DFT results

| formula | symmetry | functional | result |
|---|---|---|---|
| NbSrK5P4 | Cc, no. 9 | r2SCAN+rVV10 | effective mass of electrons along the crystallographic b axis 2.4 m_e; me* (4° from c*) 2.8 m_e; electron effective mass along a direction 4° from [100] 5.1 m_e |
| Pd3IrSc2Si4 | P-4m2, no. 115 | DFT (r2SCAN) | average interband ε₂ between 800 and 2500 nm 21 |
| ZnHf2N | R-3m, no. 166 | DFT (r2SCAN) | Vzz(Hf) 10.9 ×10²¹ V/m²; (Vxx − Vyy)/Vzz at the Hf site 0.00; absolute value of eQV_zz/h at the hafnium nucleus 888 MHz; highest-frequency Hf NQR line 190 MHz; Vzz(Zn) -11.0 ×10²¹ V/m²; (Vxx − Vyy)/Vzz at the Zn site 0.00 |
| ZrCo3B2 | P6/mmm | DFT (r2SCAN) | dNN(Co–B) 2.05 Å; dNN(Zr–B) 2.79 Å |
| FeMo2W8 | C2/m, no. 12 | DFT (r2SCAN) | dNN(W–Fe) 2.70 Å; shortest W–W bond length 2.71 Å; shortest Mo–Mo bond length 2.73 Å |
| Rb3InTh2Te6 | C2/m | r2SCAN+rVV10 | mean Bader atomic volume of rubidium 30.3 Å³; mean Bader atomic volume of indium 31.1 Å³; mean Bader atomic volume of thorium 24.8 Å³; mean Bader atomic volume of tellurium 51.4 Å³ |
| Pt4Y3Ba8O18 | Pm-3m, no. 221 | DFT (r2SCAN) | Vzz(Ba) 12.6 ×10²¹ V/m²; (Vxx − Vyy)/Vzz at the Ba site 0.00; absolute value of eQV_zz/h at the barium nucleus 71.7 MHz; highest-frequency Ba NQR line 35.9 MHz; Vzz(Y) 2.07 ×10²¹ V/m²; (Vxx − Vyy)/Vzz at the Y site 0.00 |
| Pd3MgK2F12 | C2/m, no. 12 | DFT (r2SCAN) | net magnetic moment μ 0.00 μB/atom |